DFT results

Task: estimate the DFT-r2SCAN result for In7 Lu27 N35 Zr1 [R3].
Answer: density 11.05 g/cc and decomposition energy (negative if stable) 41 meV/atom

Task: estimate the DFT-r2SCAN result for Hf2 S4 Tl1 [Pnma].
Answer: modulus of elasticity in shear 37 GPa and Young's modulus E 95 GPa

Task: estimate the DFT-r2SCAN result for Hg1 O14 Pb3 Ru4 [R$\bar{3}$m].
Answer: B$_{0}$ 150 GPa

Task: estimate the DD-RSH-CAM, as a correction to r2SCAN result for the (001) face of K1 O5 Pd1 Rb1 Te1 [Pmmn].
Answer: depth of the valence band maximum below the vacuum level from DD-RSH-CAM 4.25 eV and electron affinity χ calculated with DD-RSH-CAM -1.17 eV

Task: estimate the RPBE result for the (001) face of O3 Sb1 Zr2 [P4/nmm] (slab: large).
Answer: RPBE-calculated hydrogen adsorption energy ΔE_H* 0.16 eV

Q: What does DFT-r2SCAN give for Hg1 S1 Se1 Zn1 [R3m]?
A: The net magnetization is 0.00 μB/atom.

Task: estimate the HSEsol result for Ni1 O2 Sr1 [R$\bar{3}$].
Answer: theoretical electronic band gap 3.52 eV

Q: What does DFT-r2SCAN give for ordered Hf$_{0.5}$Zr$_{0.5}$N [P6$_{3}$/mmc]?
A: The density is 10.45 g/cc, the decomposition energy (negative if stable) is 61 meV/atom, the cohesive energy E$_{c}$ is 7.32 eV/atom and the DOS at the Fermi level is 0.15 per eV per atom.

Q: What does DFT-r2SCAN give for Sr5NiPd2Zn2 [Pnma]?
A: The modulus of elasticity in shear is 17 GPa and the Young's modulus E is 43 GPa.

Q: What does DFT-r2SCAN give for the (001) face of Nb10 O23 [P$\bar{1}$]?
A: The work function is 3.26 eV.

Q: What does r2SCAN+rVV10 give for the (110) face of Cd14 Sn1 Te16 [Cm] (remark: may be polar)?
A: The γ$_{surf}$ is 0.40 J/m^2.

Task: estimate the DFT-r2SCAN result for Ba1 Se3 Si1 [Pnma].
Answer: density 4.74 g/cc, decomposition energy (negative if stable) 49 meV/atom and cohesive energy E$_{c}$ 4.16 eV/atom

Q: What does DFT-r2SCAN give for the (10$\bar{1}$0) face of thallium metaniobate [R3m]?
A: The γ$_{surf}$ is 0.48 J/m^2.

Task: estimate the DFT-HSE06 result for lithium dimolybdate [Cmc2$_{1}$].
Answer: theoretical electronic band gap 2.84 eV

Q: What does r2SCAN+rVV10 give for GdIn11Ge6Te35Se [P1]?
A: The modulus of elasticity in shear is 6 GPa and the Young's modulus E is 16 GPa.

Q: What does r2SCAN+rVV10 give for the (001) surface of Pa2SnO6 [P-1]?
A: The IP is 5.34 eV.